{"compound": "TaRuCo₂", "space_group": "#123", "method": "r2SCAN", "density of states within about 0.4 eV of the Fermi level [states/eV per atom]": 0.928}
{"compound": "TiTa₂NbC₄", "space_group": "#10", "system": "Hf_Ta (site 2 of 2), doped with 25% hafnium", "method": "PBEsol", "density of states within about 0.4 eV of the Fermi level [states/eV per atom]": 0.320}
{"compound": "NbMoN₂", "space_group": "#25", "system": "W_Nb, 1 out of 8", "method": "r2SCAN", "density of states within about 0.4 eV of the Fermi level [states/eV per atom]": 0.405}
{"compound": "ordered Si₀.₅Sn₀.₅", "space_group": "#156", "system": "Ge_Si (next to 4 Si), 1 out of 12", "method": "PBEsol", "density of states within about 0.4 eV of the Fermi level [states/eV per atom]": 0.170}
{"compound": "tungsten digermanide", "space_group": "#139", "system": "Va_Ge⁰, 27 atoms per supercell", "method": "PBE", "density of states within about 0.4 eV of the Fermi level [states/eV per atom]": 0.386}
{"compound": "L10 NiFe", "space_group": "P4/mmm", "method": "PBE", "density of states within about 0.4 eV of the Fermi level [states/eV per atom]": 0.769, "spin polarisation near the Fermi level [%]": -30.34, "largest spin moment on one atom [μB]": 2.554, "experimental value": "Fe0.5Ni0.5 (alloy, Fm-3m): ordered moment = 2.54 μB (single crystal, for Fe, 300 K, disordered, neutron scattering)"}
{"compound": "ordered Ge₀.₄Sn₀.₆", "space_group": "#12", "system": "As_Ge (site 1 of 2), 1 out of 12", "method": "LDA", "density of states within about 0.4 eV of the Fermi level [states/eV per atom]": 0.178}
{"compound": "AlAg₃", "space_group": "#221", "system": "Va_Al⁰, 32 atoms per supercell", "method": "PBE", "remark": "doubtful", "density of states within about 0.4 eV of the Fermi level [states/eV per atom]": 0.299}
{"compound": "inverse perovskite Ti₃InC", "system": "Ta_Ti, doped with 16.7% tantalum", "method": "revTPSS", "density of states within about 0.4 eV of the Fermi level [states/eV per atom]": 0.739}
{"compound": "NiCuAl3", "space_group": "P3m1", "method": "revPBE", "density of states within about 0.4 eV of the Fermi level [states/eV per atom]": 0.206}
{"compound": "FeB-type titanium monosilicide", "method": "PBEsol", "density of states within about 0.4 eV of the Fermi level [states/eV per atom]": 0.400}
{"compound": "NbSiC₂", "space_group": "#186", "method": "PBE", "density of states within about 0.4 eV of the Fermi level [states/eV per atom]": 0.405}